Compound	Symmetry	Functional	Result
ordered In0.75Al0.25Bi	P-4m2	PBEsol	elastic constant C44 19.62 GPa; ν (Hill average) 0.323; longitudinal sound speed in the polycrystalline material 2.884 km/s; polycrystalline transverse sound velocity 1.474 km/s; Debye temperature derived from elastic moduli 148.4 K
Hg5S3Te2	I-4m2	MACE-MPA-0 (machine-learned potential)	elastic constant C44 20.17 GPa; ν (Hill average) 0.349; longitudinal sound speed in the polycrystalline material 2.808 km/s; polycrystalline transverse sound velocity 1.351 km/s; Debye temperature derived from elastic moduli 144.2 K
MgScPtAu	F-43m	PBEsol	elastic constant C44 59.43 GPa; Drude ħω_p (rms average over x, y and z) 6.918 eV; (ρλ)_avg over directions 8.502 10⁻¹⁶ Ω m²; ν (Hill average) 0.355; longitudinal sound speed in the polycrystalline material 3.982 km/s; polycrystalline transverse sound velocity 1.887 km/s
MoFe4	I4/m	EAM (force field)	elastic constant C44 112.4 GPa; ν (Hill average) 0.304; longitudinal sound speed in the polycrystalline material 5.878 km/s; polycrystalline transverse sound velocity 3.121 km/s; Debye temperature derived from elastic moduli 448.5 K
ordered Cu3Te1.5Se0.5	R3	MACE-MPA-0 (machine-learned potential)	elastic constant C44 11.68 GPa; ν (Hill average) 0.366; longitudinal sound speed in the polycrystalline material 3.254 km/s; polycrystalline transverse sound velocity 1.497 km/s; Debye temperature derived from elastic moduli 186.0 K
Ba3Hg2Cd2As4	P-3m1	MACE-MPA-0 (machine-learned potential)	elastic constant C44 16.88 GPa; ν (Hill average) 0.313; longitudinal sound speed in the polycrystalline material 2.993 km/s; polycrystalline transverse sound velocity 1.561 km/s; Debye temperature derived from elastic moduli 167.1 K
InAu5Al	P4/mmm	PET-OMat-S (machine-learned potential)	elastic constant C44 26.87 GPa; ν (Hill average) 0.422; longitudinal sound speed in the polycrystalline material 3.014 km/s; polycrystalline transverse sound velocity 1.106 km/s; Debye temperature derived from elastic moduli 140.4 K
HfV3Ru4	P4/mmm	MACE-MPA-0 (machine-learned potential)	elastic constant C44 74.24 GPa; ν (Hill average) 0.375; longitudinal sound speed in the polycrystalline material 5.112 km/s; polycrystalline transverse sound velocity 2.286 km/s; Debye temperature derived from elastic moduli 315.0 K
LaRhGe	P-6m2	PET-OMat-S (machine-learned potential)	elastic constant C44 10.10 GPa; ν (Hill average) 0.457
K2Ca2BiAs	P4mm	SevenNet-0 (machine-learned potential)	elastic constant C44 5.57 GPa; ν (Hill average) 0.335; longitudinal sound speed in the polycrystalline material 2.979 km/s; polycrystalline transverse sound velocity 1.484 km/s; Debye temperature derived from elastic moduli 148.2 K
Na2CdOTe	P4/mmm	vdW-DF2	elastic constant C44 26.98 GPa; ν (Hill average) 0.269; longitudinal sound speed in the polycrystalline material 3.882 km/s; polycrystalline transverse sound velocity 2.182 km/s; Debye temperature derived from elastic moduli 260.8 K
ordered TaW0.5Mo0.5	F-43m	r2SCAN	elastic constant C44 58.20 GPa; ν (Hill average) 0.369; longitudinal sound speed in the polycrystalline material 4.652 km/s; polycrystalline transverse sound velocity 2.117 km/s; Debye temperature derived from elastic moduli 277.6 K